{"formula": "insertion WO₂Cl₂(g) + SiHCl(g) → WO₂(SiHCl₂)Cl(g)", "xc": "collision theory for hard spheres 5 Å across", "remark": "not checked against measurements; no saddle was found, and the real rate may be far lower; may be far slower at low pressure", "log10 of an upper bound on the rate constant in cm³ molecule⁻¹ s⁻¹ (100 °C, high-pressure limit)": -9.5, "log10 of an upper bound on the rate constant in cm³ molecule⁻¹ s⁻¹ (200 °C, high-pressure limit)": -9.5, "log10 of an upper bound on the rate constant in cm³ molecule⁻¹ s⁻¹ (300 °C, high-pressure limit)": -9.4, "log10 of an upper bound on the rate constant in cm³ molecule⁻¹ s⁻¹ (400 °C, high-pressure limit)": -9.4}
{"formula": "TaI₅ + PH₃ → Ta(PH₂)I₄ + HI (gas-phase protonolysis)", "xc": "transition-state theory with Eckart tunneling on PBE0-D3(BJ)//ωB97X-D3(BJ)", "remark": "the same calculation in ωB97M-V missed its lab check on rates", "log10 of the rate constant in cm³ molecule⁻¹ s⁻¹ (100 °C, high-pressure limit)": -21.6, "log10 of the rate constant in cm³ molecule⁻¹ s⁻¹ (200 °C, high-pressure limit)": -19.9, "log10 of the rate constant in cm³ molecule⁻¹ s⁻¹ (300 °C, high-pressure limit)": -18.7, "log10 of the rate constant in cm³ molecule⁻¹ s⁻¹ (400 °C, high-pressure limit)": -17.8}
{"formula": "monoclinic As₂Se₃", "sg": "P2₁/c", "case": "substitutional W on the As site, site 4e (3 × Se, mean bond length 2.43 Å)", "xc": "DD-RSH-CAM", "distance from the W atom to its nearest neighbour, Se (charge -1) [Å]": 2.39, "displacement of the W atom from the lattice site (charge -1) [Å]": 0.90}
{"formula": "reaction Hf(Cp)* + H* → Hf* + CpH* on Hf/N-terminated HfN(100)", "xc": "r²SCAN+rVV10//rev-vdW-DF2", "remark": "the same calculation in rev-vdW-DF2 missed its lab check; a lower minimum lies just before the saddle; only an estimate, as no saddle converged", "activation barrier from the separately adsorbed reactants [eV]": 2.62}